Computed values

a-InGaZnO4 cooled at a rate of 270 × 10¹² K/s, Ga atom (bonded to 4 O; 3.31 Å from the defect) at an O vacancy (charge 0; the missing O was bonded to 2 In and 2 Zn; nearest metals In at 1.4 Å, Zn at 2.0 Å, Zn at 2.0 Å, Zn at 3.3 Å and Ga at 3.3 Å)
functional: HSE06 on r²SCAN geometries
remark: such values missed their lab check; a learned potential made the glass; the structure isn't a minimum in HSE06; includes a lasting rearrangement of the glass; the sign means little, as η is near 1
C_Q(⁷¹Ga): -13.8 MHz